First-principles data

Compound, Symmetry, System, Method, Electronic density of states near the Fermi level (within about 0.4 eV) [states/eV per atom]
MoWAl10, P321, 2 + 2 superlattice, mBEEF, 0.180